First-principles data

Formula, Space group, Method, Volume per atom [Å³/atom]
Ga2In3As3Sb2, Imm2, r²SCAN, 29
Be3Mg2CdSe6, C2, LDA, 21
Mg2Sc6C, Fm-3m, MS1, 22
LiAgIn2Se2S2, C2, AM05, 25